hybrid DFT (HSE06) predicts that a neutral Ar interstitial defect in trigonal FeOsBaO6 (P312) (27 atoms per supercell) (remark: doubtful: the run may have ended in a false, metastable or unconverged electronic or spin state) has a total magnetic moment per cell of 2 Bohr magnetons and a highest spin moment of any atom of 1.081 Bohr magnetons.

DFT (PBEsol) predicts that the (100) tetragonal Pt4La4Sr surface (I4/m) (film 19.1 angstroms in thickness) has an electronic DOS in a window of about ±0.2 eV centered on the Fermi energy of 0.616 states/eV per atom.

PET-OMAD-S (machine-learned potential) predicts that HfAgZn (I4mm) has an atomic volume of 17.0 Å³ per atom.

GAM predicts that a 2D slab of trigonal InSiTe3 (P-31m) (2 layers thick) has a valence band maximum below the vacuum level of 5.04 eV.

hybrid DFT (HSE06) predicts that the (010) surface of Ag2MnCr2S6 (C2/m) (15.4 Å film) has a calculated band-gap energy of 0.88 eV.

DFT (r2SCAN) gives a neutral Cu antisite on the Al site (site 3 of 4) in tetragonal Al7Cu (P4/mmm) (32 atoms per supercell) an electronic DOS in a window of about ±0.4 eV centered on the Fermi energy of 0.356 states/eV per atom.

DFT (PBEsol) predicts that Al substituting for Ga (16-fold site) in monoclinic Ga3Y7N2 (P2/m) (substitution level 1/6) has a substitutional energy of 0.34 eV.

DFT (r2SCAN) gives the (110) tetragonal Al4NiPtRu2 surface (P4mm) (film 10.6 angstroms in thickness) a mean nearest-neighbor separation of 2.502 angstrom, a film thickness measured between the outermost atomic centers of 8.611 angstrom and a minimum interatomic distance of 2.372 angstrom.

hybrid DFT (HSE06) gives the (010) monoclinic AuCsTe2Se surface (C2/c) (film 13.2 angstroms in thickness) a surface formation energy of 0.08 J m⁻².

PET-OMat-S (machine-learned potential) gives Mn substituting for Mg in rock-salt magnesium selenide (Fm-3m) (substitution level 1/27) a substitutional energy of 1.73 eV.

OFR2 gives Sn substituting for Zn in orthorhombic ZnNiMg4 (Fmmm) (substitution level 1/4) an electronic DOS in a window of about ±0.4 eV centered on the Fermi energy of 0.400 states/eV per atom.

PBEsol+DMFT gives a neutral O vacancy defect (site 2 of 4) in triclinic ferric arsenate (P-1) (36 atoms per supercell) a maximum long-time d-shell magnetic moment in the paramagnetic phase of 4.726 Bohr magnetons and a largest instantaneous d-shell magnetic moment of 4.752 Bohr magnetons.

vdW-DF-C09 predicts that As substituting for N in LaCN2F (Cmcm) (1 in 20) (remark: doubtful: it includes the strain energy of another functional's geometry) has a substitutional energy of 4.69 eV.

hybrid DFT (HSE06) predicts that a neutral Rh antisite on the vanadium site in hexagonal RhV2C (P63/mmc) (32-atom simulation cell, with respect to the elemental phases) (remark: doubtful: it includes the strain energy of another functional's geometry) has an E_f of 1.50 eV.

DFT (r2SCAN) gives a neutral Hf vacancy defect (site 1 of 2) in triclinic MoTa5Hf2C6 (P1) (28-atom simulation cell, with respect to the elemental phases) an E_f of 4.68 eV.

hybrid DFT (HSE06) gives a neutral Cu vacancy defect (site 2 of 3) in monoclinic Cu3Zr (C2/m) (Zr-rich environment, 36 atoms per supercell) (remark: doubtful: it includes the strain energy of another functional's geometry) an E_f of 0.91 eV.

DFT (PBEsol) predicts that the (100) tetragonal SnAgBa surface (P4/nmm) (film 4.9 angstroms in thickness) has a workfunction of 2.82 eV.

DFT (r2SCAN) predicts that Co substituting for Cr (12-fold site) in LaCrOSe2 (C2/m) (1 in 6) (remark: doubtful: it includes the strain energy of another functional's geometry) has a substitutional energy of 2.31 eV.

DFT (PBEsol) predicts that P substituting for S (site 1 of 3) in orthorhombic AlBiAg2S4 (Pmn21) (P doping level: 6.25%) (remark: doubtful) has a total magnetic moment per cell of 0.499 Bohr magnetons and a highest spin moment of any atom of 0.081 Bohr magnetons.

optB88-vdW predicts that a neutral Nb vacancy in NbCuAl (I4mm) (27-atom cell) has an electronic DOS in a window of about ±0.4 eV centered on the Fermi energy of 0.453 states/eV per atom.

hybrid DFT (HSE06) gives the (110) tetragonal magnesium sulfate surface (I41/amd) (film 4.7 angstroms in thickness) a calculated Eg^dir of 6.863 eV.

hybrid DFT (HSE06) predicts that the (010) orthorhombic BiCuCa surface (Pnma) (film 6.9 angstroms in thickness) has a calculated Eg^dir of 0.491 eV.

MACE-MPA-0 (machine-learned potential) predicts that tetragonal Mo4Ti3HfN4 (I4mm) has a bulk modulus B of 233 GPa.

hybrid DFT (HSE06) gives tetragonal Y2Ge3N4O3 (P-421m) an enthalpy of formation of -1.44 eV per atom.

MACE-MPA-0 (machine-learned potential) predicts that a neutral Si vacancy (site 2 of 5) in SnSi5N8 (Pm) (28-atom cell, from the pure elements) has an E_f of 7.33 eV.

HSE06+D3 predicts that a 2D slab of rhombohedral ZnS2C2O6F6 (R-3) (1L) has a cleaving energy of 0.09 J m⁻².

hybrid DFT (HSE06) gives the (110) surface of Ta4WRu (P4/mmm) (6.8 Å film) an electronic DOS in a window of about ±0.2 eV centered on the Fermi energy of 0.736 states/eV per atom.

DFT (r2SCAN) predicts that Sn substituting for Al (site 2 of 5) in Ti2NbAl9 (C2/m) (1 in 27) has an a-axis lattice constant of 9.425 angstrom, a cell length b of 3.834 angstrom, a c-axis lattice parameter of 11.53 angstrom, a ⟨dNN⟩ (dopant site, 12-fold coordination) of 2.882 angstrom and a volumetric strain based on volume per atom of 1.125 %.

r2SCAN+rVV10 gives a neutral Ag vacancy defect in cubic CoAgRb2Cl6 (Fm-3m) (40-atom simulation cell, with respect to the elemental phases) (remark: doubtful: the run may have ended in a false, metastable or unconverged electronic or spin state) an E_f of 2.13 eV.

optB86b-vdW predicts that B substituting for Ga (site 2 of 2) in hexagonal gallium(III) sulfide (substitution level 1/12) has a calculated widest gap in the density of states around EF of 1.839 eV and a calculated HOMO-LUMO gap of 1.839 eV. In experiments on undoped Ga2S3 (Cc), the band gap is 3.4 eV.

DFT (r2SCAN) predicts that Sb substituting for Bi (8-fold site) in CuHf2Bi3 (P-4m2) (1 in 12) has a substitutional energy of -0.70 eV.

r2SCAN+SOC gives a neutral Pt antisite on the Ge site (4-fold site) in tetragonal PtCu4Ca2Ge3 (P-4m2) (30-atom simulation cell, with respect to the elemental phases) an E_f of -0.35 eV.